First-principles data

Compound & Symmetry & Method & Remark & Result \\
\hline
KTmGeCl6 & P312 & DFT-HSE06 & 4f levels left out & calculated smallest valence-to-conduction band separation at the same k-point 5.05 eV \\
Bi$_2$Se$_4$Cl$_7$ & P$\bar{1}$, no. 2 & DFT-HSE06 & - & calculated band gap 1.59 eV \\
RhScAs & Pnma, no. 62 & DFT-r2SCAN & - & average Bader charge of Sc 1.59 e; average Bader charge of Rh -0.73 e; average Bader charge of As -0.86 e \\
CoZnSrF$_6$ & P$\bar{3}$1c, no. 163 & r2SCAN+U & - & VB1–VB2 splitting in the spin channel of the VBM 0.00 eV; separation of the valence-band edges of the two spin channels 0.83 eV \\
UCa$_2$Rb$_2$Se$_6$ & C2/m, no. 12 & r2SCAN+rVV10 & - & average atomic basin volume of rubidium from Bader analysis 29.3 Å3; average atomic basin volume of calcium from Bader analysis 13.9 Å3; average atomic basin volume of uranium from Bader analysis 18.7 Å3; average atomic basin volume of selenium from Bader analysis 39.7 Å3 \\
OsBrCl$_4$ & P$\bar{1}$, no. 2 & DFT-HSE06 & - & calculated band gap 1.68 eV \\
InAu$_3$Mg$_4$Sr$_2$ & P$\bar{4}$m2, no. 115 & DFT-r2SCAN & - & C$_{11}$ 63.4 GPa; C$_{12}$ 35.6 GPa; C$_{13}$ 47.0 GPa; C$_{33}$ 71.9 GPa; C$_{44}$ 9.3 GPa; C$_{66}$ 15.1 GPa \\
HfPd4Zn2Sn & P4/mmm & DFT-r2SCAN & - & DOS at E$_F$ with SOC 0.45 per eV per atom \\
chromic fluoride & R$\bar{3}$, no. 148 & r2SCAN+U+rVV10 & - & in-plane electron effective mass m*$_{ab}$ 4.2 m₀ \\
CaNb3S6 & P6322 & DFT-HSE06 & - & calculated band gap 0.00 eV \\
Zn$_5$Ag$_4$La$_2$ & Fmmm, no. 69 & DFT-r2SCAN & - & La 5d PDOS at E$_F$ (states/eV/La atom) 1.09; La 4f PDOS at E$_F$ (states/eV/La atom) 0.12; Ag 4d PDOS at E$_F$ (states/eV/Ag atom) 0.041; Zn 3d PDOS at E$_F$ (states/eV/Zn atom) 0.007 \\
GaZnRh & C2/m, no. 12 & DFT-r2SCAN & - & optical dielectric constant (real part, 633 nm) -0.19; Im(ε) at 633 nm 15 \\
Zn$_3$AuPdNiZr$_3$ & P$\bar{6}$, no. 174 & DFT-r2SCAN & - & closest Ni–Zn contact distance 2.58 Å; closest Au–Zn contact distance 2.62 Å; closest Pd–Zn contact distance 2.63 Å; closest Zr–Ni contact distance 2.71 Å \\
Ga$_2$Fe$_3$ & R$\bar{3}$m, no. 166 & DFT-r2SCAN & - & formation enthalpy -0.06 eV per atom \\
ZnPt$_6$Ni & P4/mmm, no. 123 & DFT-r2SCAN & - & DOS at E$_F$ with SOC 1.09 per eV per atom; cohesive energy with SOC 4.82 eV per atom \\
Zr5Sn3P & P63/mcm & DFT-r2SCAN & - & closest Zr–P contact distance 2.61 Å; smallest zirconium–zirconium separation d$_{min}$ 2.98 Å; closest Zr–Sn contact distance 3.01 Å \\
AlGa$_3$Zn & P$\bar{1}$, no. 2 & DFT-r2SCAN & - & V/N 17.2 Å³/atom \\
RhCr$_4$Ta$_5$ & P4/mmm, no. 123 & DFT-r2SCAN & - & absorption cross section per particle volume (C$_{abs}$/V) for a small sphere immersed in water, 400 to 700 nm 9.4 μm²/μm³; absorption cross section per particle volume (C$_{abs}$/V) for a small sphere immersed in water, 700 to 1350 nm 4.5 μm²/μm³ \\
K2CoSi3O8 & P1 & r2SCAN+U & - & V/N 14.5 Å³/atom \\
Bi4(BO3)4(O2) & P-1 & DFT-r2SCAN & - & V/N 14.7 Å³/atom \\
cubic strontium zirconium oxide & Pm$\bar{3}$m, no. 221 & DFT-r2SCAN & - & average atomic basin volume of strontium from Bader analysis 17.6 Å3; average atomic basin volume of zirconium from Bader analysis 9.6 Å3; average atomic basin volume of oxygen from Bader analysis 14.7 Å3 \\
CrCo2Rh & I-4m2 & DFT-r2SCAN & - & EFG tensor eigenvalue V$_{zz}$ for Cr -1.14 ×10²¹ V/m²; (V$_{xx}$ − V$_{yy}$)/V$_{zz}$ at the Cr site 0.00; magnitude of the Cr quadrupole coupling constant 4.14 MHz; highest ν$_{NQR}$(Cr) 2.07 MHz; EFG tensor eigenvalue V$_{zz}$ for Rh 3.75 ×10²¹ V/m²; (V$_{xx}$ − V$_{yy}$)/V$_{zz}$ at the Rh site 0.00 \\
orthorhombic yttrium molybdate & Pbcn, no. 60 & DFT-r2SCAN & - & CBM effective mass 1.90 m₀ \\
GaPtCa & Pnma, no. 62 & DFT-r2SCAN & - & plasma frequency ω$_p$ 4.28 eV; RMS Fermi velocity 5.08 ×10⁵ m/s; interconnect figure of merit ρλ 14.8 ×10⁻¹⁶ Ω m²; minimum plasma frequency 3.29 eV; maximum plasma frequency 5.13 eV; product of bulk resistivity and mean free path (ρ$_{0λ}$) along the optimal axis 10.9 ×10⁻¹⁶ Ω m² \\